Simulation summary

H at the Σ11(113)[1-10] STGB in bcc Mo, interstitial, 3.04 solute atoms per nm² by LAK + Landauer transport (remark: the same calculation in r2SCAN missed its lab check on pure metals' clean boundaries; may not be converged) → solute-induced increase in specific grain boundary resistance 0.009 fΩ m², resistance-area product 0.919 fΩ m², average electron reflection coefficient 51.9 %, ballistic Landauer conductance per unit area 0.5651 ×10¹⁵ S/m²
Ti at the grain boundary of a Σ3 (112)[1-10] symmetric tilt bicrystal of fcc Cu, substituting for Cu, 6.39 solute atoms per nm² by PBEsol + Landauer transport (remark: the same calculation in r2SCAN missed its lab check on pure metals' clean boundaries; the solute changed the boundary's structure; may not be converged) → solute-induced increase in specific grain boundary resistance 0.446 fΩ m², resistance-area product 0.550 fΩ m², average electron reflection coefficient 38.3 %, ballistic Landauer conductance per unit area 0.6965 ×10¹⁵ S/m²
Co at a (11-24)[1-100] STGB in hcp Ru, substituting for Ru, 3.1 solute atoms per nm² by LDA + Landauer transport (remark: the same calculation in r2SCAN missed its lab check on pure metals' clean boundaries; the functionals differ widely on the added resistance; what a magnetic solute adds depends strongly on the functional; the functionals differ on the solute's moment; may not be converged; its magnetic state is unsure) → solute-induced increase in specific grain boundary resistance -0.016 fΩ m², resistance-area product 0.718 fΩ m², average electron reflection coefficient 55.8 %, ballistic Landauer conductance per unit area 0.7776 ×10¹⁵ S/m²